Computed values

When a Ga dopant on an Al site in AlSc4N3 (space group #194) (25% Ga) is calculated with DFT-r2SCAN, the lattice parameter a is 3.196 angstrom, the c-axis lattice parameter is 24.77 angstrom, the average nearest-neighbor distance at the 12-coordinate dopant site is 3.074 angstrom and the atomic volume change ΔΩ/Ω0 is -0.370 %.
When a PdRh2Mg6(10-10) slab (space group #164) (7.8 Å film) is calculated with WC, the vacuum work function is 3.39 eV.